{"formula": "amorphous SiO2 (low density)", "case": "one N2 molecule, at one cell's bottleneck, centred 2.89 Å from the nearest atom of the undisturbed glass, closest contact N to O 2.94 Å", "xc": "transition-state theory on r²SCAN+rVV10", "remark": "not checked against measurements; the glass is a bond-switching model; the top is approximate, as no saddle converged; uncertain by an order of magnitude or more; a real film may be far more permeable", "log10 of that cell's dilute-gas permeability in mol/(m s Pa) at 25 °C": -12.4, "log10 of that cell's dilute-gas permeability in mol/(m s Pa) at 200 °C": -13.0, "log10 of that cell's dilute-gas permeability in mol/(m s Pa) at 400 °C": -13.2, "log10 of that cell's dilute-gas permeability in mol/(m s Pa) at 900 °C": -13.3}
{"formula": "FSG (SiOF) with 7 at.% F (modeled as Si36F8O68)", "case": "one He atom, at one cell's bottleneck, in a ring of 12 Si and 12 O atoms, centred 2.53 Å from the nearest atom of the undisturbed glass, closest contact He to O 2.60 Å", "xc": "transition-state theory on r²SCAN+rVV10", "remark": "not checked against measurements; the glass is a bond-switching model; uncertain by an order of magnitude or more; a real film may be far more permeable", "log10 of that cell's dilute-gas permeability in mol/(m s Pa) at 25 °C": -13.2, "log10 of that cell's dilute-gas permeability in mol/(m s Pa) at 200 °C": -12.9, "log10 of that cell's dilute-gas permeability in mol/(m s Pa) at 400 °C": -12.7, "log10 of that cell's dilute-gas permeability in mol/(m s Pa) at 900 °C": -12.5}
{"formula": "amorphous porous organosilicate (SiCOH) with a 2:3 molar ratio of methyl groups to silicon (Si27C18O45H54 structural model)", "case": "one H2O molecule", "xc": "transition-state theory on rev-vdW-DF2 on r²SCAN+rVV10 geometries", "remark": "the same calculation in r2SCAN+rVV10 missed its lab check on average over such films; the glass is a bond-switching model; may hold only below about 10^5 Pa; uncertain by an order of magnitude or more; a real film may be far more permeable; in some cells one of the path's saddles is unconfirmed, so the barrier may be too low, or a lower path may be missing", "decadic logarithm of the gas permeability coefficient in mol/(m s Pa), low-concentration limit, 25 °C, median of 5 model cells": -11.2}
{"formula": "hydrogen-free silicon oxycarbide glass with 9 atomic percent carbon (simulated as Si42C10O64)", "case": "one Cl2 molecule", "xc": "transition-state theory on r²SCAN+rVV10", "remark": "not checked against measurements; the glass is a bond-switching model; may hold only below about 10^2 Pa; for the intact gas, which may also react with the glass; may be too low, as a cell with no path isn't counted; uncertain by an order of magnitude or more; a real film may be far more permeable; in some cells the top is approximate, as no saddle converged", "decadic logarithm of the gas permeability coefficient in mol/(m s Pa), low-concentration limit, 25 °C, median of 4 model cells": -30.3}
{"formula": "a-Si4O5N2", "case": "one HF molecule, at one cell's bottleneck, in a ring of 8 Si, 1 N and 7 O atoms, centred 2.34 Å from the nearest atom of the undisturbed glass, closest contact H to O 1.80 Å", "xc": "transition-state theory on r²SCAN+rVV10", "remark": "not checked against measurements; a learned potential made the glass; for the intact gas, which may also react with the glass; one of the path's saddles is unconfirmed, so the barrier may be too low; the top is approximate, as no saddle converged; uncertain by an order of magnitude or more; a real film may be far more permeable", "log10 of that cell's dilute-gas permeability in mol/(m s Pa) at 200 °C": -14.9, "log10 of that cell's dilute-gas permeability in mol/(m s Pa) at 400 °C": -14.8, "log10 of that cell's dilute-gas permeability in mol/(m s Pa) at 900 °C": -14.6}
{"formula": "amorphous Si28B24N54C8H10 cell representing SiBCN with 8 at.% H", "case": "one CO molecule, at one cell's bottleneck, in a ring of 3 Si, 4 B, 1 C and 6 N atoms, centred 1.56 Å from the nearest atom of the undisturbed glass, closest contact O to H 1.86 Å", "xc": "transition-state theory on r²SCAN+rVV10", "remark": "not checked against measurements; the glass is a bond-switching model; for the intact gas, which may also react with the glass; uncertain by an order of magnitude or more; a real film may be far more permeable", "log10 of that cell's dilute-gas permeability in mol/(m s Pa) at 200 °C": -34.4, "log10 of that cell's dilute-gas permeability in mol/(m s Pa) at 400 °C": -28.9}
{"formula": "amorphous SiO2 with one OH group per six Si atoms (Si36O75H6 model)", "case": "one HF molecule, at one cell's bottleneck, in a ring of 13 Si and 13 O atoms, centred 2.08 Å from the nearest atom of the undisturbed glass, closest contact H to O 1.59 Å", "xc": "transition-state theory on r²SCAN+rVV10", "remark": "not checked against measurements; the glass is a bond-switching model; may hold only below about 10^1 Pa; uncertain by an order of magnitude or more; a real film may be far more permeable", "log10 of that cell's dilute-gas permeability in mol/(m s Pa) at 25 °C": -15.4}
{"formula": "borophosphosilicate glass (BPSG) with 3 B and 2 P atoms per 14 Si atoms (Si28B6P4O75 cell)", "case": "one He atom", "xc": "transition-state theory on r²SCAN on r²SCAN+rVV10 geometries", "remark": "not checked against measurements; the glass is a bond-switching model; uncertain by an order of magnitude or more; a real film may be far more permeable", "decadic logarithm of the gas permeability coefficient in mol/(m s Pa), low-concentration limit, 25 °C, median of 5 model cells": -16.9, "decadic logarithm of the gas permeability coefficient in mol/(m s Pa), low-concentration limit, 200 °C, median of 5 model cells": -15.4, "decadic logarithm of the gas permeability coefficient in mol/(m s Pa), low-concentration limit, 400 °C, median of 5 model cells": -14.6, "decadic logarithm of the gas permeability coefficient in mol/(m s Pa), low-concentration limit, 900 °C, median of 5 model cells": -13.8}
{"formula": "CH2-bridged OSG (SiCOH) with CH2 at 25% of the bridging sites (modeled as Si32C16O48H32)", "case": "one H2O molecule, at one cell's bottleneck, in a ring of 9 Si, 1 C and 8 O atoms, centred 2.16 Å from the nearest atom of the undisturbed glass, closest contact H to O 1.68 Å", "xc": "transition-state theory on r²SCAN+rVV10", "remark": "not checked against measurements; the glass is a bond-switching model; may hold only below about 10^4 Pa; uncertain by an order of magnitude or more; a real film may be far more permeable", "log10 of that cell's dilute-gas permeability in mol/(m s Pa) at 25 °C": -22.5}
{"formula": "a-Al3O3N", "case": "one H2 molecule", "xc": "transition-state theory on r²SCAN+rVV10", "remark": "not checked against measurements; a learned potential made the glass; for the intact gas, which may also react with the glass; uncertain by an order of magnitude or more; a real film may be far more permeable", "decadic logarithm of the gas permeability coefficient in mol/(m s Pa), low-concentration limit, 25 °C, median of 5 model cells": -53.7, "decadic logarithm of the gas permeability coefficient in mol/(m s Pa), low-concentration limit, 200 °C, median of 5 model cells": -39.0, "decadic logarithm of the gas permeability coefficient in mol/(m s Pa), low-concentration limit, 400 °C, median of 5 model cells": -31.5}
{"formula": "a-HfSiO4", "case": "one He atom, at one cell's bottleneck, in a ring of 4 Hf, 2 Si and 6 O atoms, centred 2 Å from the nearest atom of the undisturbed glass, closest contact He to O 2.29 Å", "xc": "transition-state theory on r²SCAN+rVV10", "remark": "not checked against measurements; a learned potential made the glass; uncertain by an order of magnitude or more; a real film may be far more permeable", "log10 of that cell's dilute-gas permeability in mol/(m s Pa) at 25 °C": -18.5, "log10 of that cell's dilute-gas permeability in mol/(m s Pa) at 200 °C": -16.5, "log10 of that cell's dilute-gas permeability in mol/(m s Pa) at 400 °C": -15.5, "log10 of that cell's dilute-gas permeability in mol/(m s Pa) at 900 °C": -14.4}
{"formula": "OSG (SiCOH) with one methyl group per Si atom (modeled as Si22C22O33H66)", "case": "one Ar atom", "xc": "transition-state theory on r²SCAN+rVV10", "remark": "not checked against measurements; the glass is a bond-switching model; uncertain by an order of magnitude or more; a real film may be far more permeable; in some cells the top is approximate, as no saddle converged, or the gas only turns or shifts at the saddle, or one of the path's saddles is unconfirmed, so the barrier may be too low", "decadic logarithm of the gas permeability coefficient in mol/(m s Pa), low-concentration limit, 25 °C, median of 5 model cells": -18.2, "decadic logarithm of the gas permeability coefficient in mol/(m s Pa), low-concentration limit, 200 °C, median of 5 model cells": -16.6, "decadic logarithm of the gas permeability coefficient in mol/(m s Pa), low-concentration limit, 400 °C, median of 5 model cells": -15.7}
{"formula": "a-Si2N2O", "case": "one N2 molecule", "xc": "transition-state theory on r²SCAN on r²SCAN+rVV10 geometries", "remark": "not checked against measurements; a learned potential made the glass; for the intact gas, which may also react with the glass; uncertain by an order of magnitude or more; a real film may be far more permeable", "decadic logarithm of the gas permeability coefficient in mol/(m s Pa), low-concentration limit, 25 °C, median of 5 model cells": -96.7, "decadic logarithm of the gas permeability coefficient in mol/(m s Pa), low-concentration limit, 200 °C, median of 5 model cells": -66.6, "decadic logarithm of the gas permeability coefficient in mol/(m s Pa), low-concentration limit, 400 °C, median of 5 model cells": -51.4, "decadic logarithm of the gas permeability coefficient in mol/(m s Pa), low-concentration limit, 900 °C, median of 5 model cells": -35.9}
{"formula": "hydrogenated amorphous silicon carbide (a-SiC:H, 42 at.% H, Si40C44H60 cell)", "case": "one triplet O2 molecule, at one cell's bottleneck, centred 1.66 Å from the nearest atom of the undisturbed glass, closest contact O to H 1.99 Å", "xc": "transition-state theory on r²SCAN+rVV10", "remark": "not checked against measurements; the glass is a bond-switching model; the search can miss sites where the gas takes an electron or reacts; uncertain by an order of magnitude or more; a real film may be far more permeable", "log10 of that cell's dilute-gas permeability in mol/(m s Pa) at 25 °C": -29.6, "log10 of that cell's dilute-gas permeability in mol/(m s Pa) at 200 °C": -24.3, "log10 of that cell's dilute-gas permeability in mol/(m s Pa) at 400 °C": -21.5}